DFT results

crystal  case  functional  remark  log10 of the reverse rate in s⁻¹ at 125 °C  log10 of the reverse rate in s⁻¹ at 400 °C
•Si≡(Ge,O,Si) dangling bond near the interface of the HfO2/SiO2/Si0.5Ge0.5(001) stack with the Si0.5Ge0.5 strained to Si  0.4 Å into the Si0.5Ge0.5 from interface 4, the lower (001) face of Si0.5Ge0.5 against SiO2, total charge 0, reaction: among the atoms of Si• + HF, a step that breaks Hf-F and forms Si-F  r2SCAN+rVV10 + transition-state theory with a kT/h prefactor  one path at one site in one model; a more direct path may be much lower; the products have a lower arrangement; not checked against measurements  2.8  7.2